When a freestanding Hf0.5Zr0.5O2 membrane with (112) faces and 8 cation layers, derived from the tetragonal P42/nmc polymorph (indexed on a 3.6 × 3.6 × 5.2 Å cell, Hf and Zr in alternate planes, with 1 × (O replaced by NH) on each face per 37 Å² cell) is calculated with r²SCAN+rVV10 (remark: not checked against measurements; it may have no barrier to the lower form; only metastable), the mean bond length in cation layer 1 (counted from the surface, mean of both faces) is 2.107 Å, the mean bond length in cation layer 2 (counted from the surface, mean of both faces) is 2.131 Å, the mean bond length in cation layer 3 (counted from the surface, mean of both faces) is 2.170 Å and the mean bond length in cation layer 4 (counted from the surface, mean of both faces) is 2.135 Å. When a free-standing (10-10) La2O3 slab (hexagonal, P-3m1) comprising 5 cation layers (indexed on a 3.9 × 3.9 × 6.1 Å cell, bare) is calculated with r²SCAN+rVV10 (remark: not checked against measurements), the mean bond length in cation layer 1 (counted from the face with the higher vacuum level) is 2.382 Å, the mean bond length in cation layer 2 (counted from the face with the higher vacuum level) is 2.448 Å, the mean bond length in cation layer 3 (counted from the face with the higher vacuum level) is 2.440 Å, the mean bond length in cation layer 4 (counted from the face with the higher vacuum level) is 2.447 Å and the mean bond length in cation layer 5 (counted from the face with the higher vacuum level) is 2.383 Å. When a freestanding corundum-type Ga2O3 (α phase, R-3c) nanosheet with (10-10) faces and a thickness of 10 cation layers (indexed on a 5.0 × 5.0 × 13.4 Å cell, bare) is calculated with r²SCAN+rVV10 (remark: not checked against measurements), the mean bond length in cation layer 1 (counted from the surface, mean of both faces) is 1.862 Å, the mean bond length in cation layer 2 (counted from the surface, mean of both faces) is 1.992 Å, the mean bond length in cation layer 3 (counted from the surface, mean of both faces) is 1.972 Å, the mean bond length in cation layer 4 (counted from the surface, mean of both faces) is 1.985 Å and the mean bond length in cation layer 5 (counted from the surface, mean of both faces) is 1.983 Å.